Calculated properties

At the r2SCAN meta-GGA level, a (107) slab of Fe2Ir3 (I4/mmm) shows a specific surface energy of 2.5 J m⁻².
At the r2SCAN meta-GGA level, a (11-20) slab of Ir2Pb3 (R-3c) shows a specific surface energy of 0.9 J m⁻².
According to r2SCAN meta-GGA, a (11-20) slab of Ti3Te4 (P63/m) has a specific surface energy of 0.4 J m⁻².
According to r2SCAN meta-GGA, a (01-12) slab of ZnSn(BO3)2 (R-3) has a specific surface energy of 1.0 J m⁻².
According to r2SCAN meta-GGA, the (11-20) surface of Cu2ZrSn (P63/mmc) has a specific surface energy of 1.5 J m⁻².
At the r2SCAN meta-GGA level, the (100) surface of TiTa2O6 (P42/mnm) shows a specific surface energy of 1.1 J m⁻².
According to r2SCAN meta-GGA, a (101) slab of orthorhombic perovskite SrNbO3 has a specific surface energy of 1.4 J m⁻².
According to r2SCAN meta-GGA, a (01-12) slab of Mg2AlCr3S8 (R-3m) has a specific surface energy of 0.8 J m⁻².